Simulation summary

## NbRhNi4 (F-43m), Pd(Rh) defect, sublattice concentration 1/4
r²SCAN+rVV10 results
remark: doubtful: a missing or small moment may come from starting with too little spin, or none
average DOS within approximately ±0.4 eV of the Fermi level: 1.021 states/eV per atom

## Mn3Sn, (10-10) film, about 9 Å thick, with Ge for the outermost Sn
PBEsol results
remark: doubtful
average nearest-neighbor distance ⟨dNN⟩: 2.416 angstrom
vertical distance between the top and bottom atoms: 7.521 angstrom
nearest-neighbor distance between a substituted site and the rest of the film: 2.561 angstrom

## Ba2Mg2ScBi4(001) surface (C2/m), d_slab = 21.6 Å
PBEsol results
average DOS within approximately ±0.2 eV of the Fermi level: 0.253 states/eV per atom

## Ta3Ru (Pm-3n)
r²SCAN+SOC results
average DOS within approximately ±0.4 eV of the Fermi level: 0.595 states/eV per atom

## Cd4Hg2SeTe5 (P3m1), neutral Te(Hg) defect (next to 1 Se and 3 Te), 36 atoms per supercell, pure elements as reference
HSE06 results
formation energy E_f: 1.91 eV

## CmO2 (Fm-3m)
r2SCAN results
highest spin moment of any atom: 5.938 μ_B

## Ca2GaBi4 (I4/mmm), neutral Ca vacancy, 28-atom cell
HSE06 results
average DOS within approximately ±0.4 eV of the Fermi level: 0.396 states/eV per atom

## Mo2RuNi(100) surface (I4/mmm), d_slab = 5.7 Å
HSE06 results
calculated band gap Eg: 0.00 eV

## Hf3NbO (R-3m)
AM05 results
calculated band gap Eg: 0.00 eV

## Ge2PtS2Te2 (C2/m), sheet, 2 layers
r²SCAN+D3(BJ) results
IP: 5.82 eV

## Nb8Ir (Fmmm), neutral Ir vacancy, 36-atom cell, Nb-rich
PBEsol results
formation energy E_f: 3.25 eV

## IrN2 (P21/c), Be(N) defect (site 1 of 2), sublattice concentration 1/24
HSE06 results
calculated largest eigenvalue gap in the neighborhood of the Fermi level: 0.792 eV
calculated gap between the highest occupied and lowest unoccupied levels: 0.000 eV

## Pt8Te (I4/mmm), (001) surface, 4.0 Å film
HSE06 results
remark: doubtful: it includes the strain energy of another functional's geometry
surface formation energy: 1.66 J/m²

## YAgS2 (C2/m)
PET-OMAD-S+D3(BJ) (machine-learned potential) results
lowest zone-center optical phonon frequency (negative if imaginary): 61.07 cm⁻¹

## ZrTiZnGa (F222)
AM05 results
average DOS within approximately ±0.4 eV of the Fermi level: 0.754 states/eV per atom

## K2CaCdSb2 (P-4m2), In(Cd) defect, sublattice concentration 1/4
HSE06 results
remark: doubtful: it includes the strain energy of another functional's geometry
ΔE_sub: 0.71 eV

## Ir3Co(11-20) surface (P-6m2), d_slab = 5.4 Å
r2SCAN results
remark: doubtful
vacuum work function: 4.95 eV

## Hg3ZnTe4 (Amm2), As(Te) defect (next to 3 Hg and 1 Zn), with 12.5% arsenic
r2SCAN results
cell parameter a: 4.510 angstrom
lattice parameter b: 9.002 angstrom
length of lattice vector c: 12.79 angstrom
average distance from the dopant site to its 4 nearest neighbors: 2.537 angstrom
relative change in volume per atom: -3.629 %

## TiWO3 (C2/m)
PBEsol results
remark: without LO-TO splitting
ω_max(Γ): 659 cm⁻¹

## YAlSn2 (P4/mmm), neutral Al(i) defect, 32 atoms per supercell, pure elements as reference
HSE06 results
remark: doubtful: it includes the strain energy of another functional's geometry
formation energy E_f: 1.38 eV

## Fe2Pd6Ag, slab model of the (001) surface, ≈8-Å-thick layer, indices in the ordered crystal's lattice basis
HSE06 results
average DOS within approximately ±0.2 eV of the Fermi level: 0.355 states/eV per atom
spin polarisation in the vicinity of the Fermi level: -38.85 %
highest spin moment of any atom: 3.696 μ_B

## monoclinic RhBi2(001) surface, d_slab = 6.2 Å
mBEEF results
calculated band gap Eg: 0.00 eV
lab value: bulk RhBi2 (phase not stated): band gap 0 eV (a metal, no gap)

## SrAu2SnSe4 (I222)
BLYP results
remark: doubtful: it includes the strain energy of another functional's geometry
E_f: -0.63 eV per atom

## TiNb5C3 (R3), neutral Ti vacancy, 36-atom cell
HSE06 results
average DOS within approximately ±0.4 eV of the Fermi level: 0.431 states/eV per atom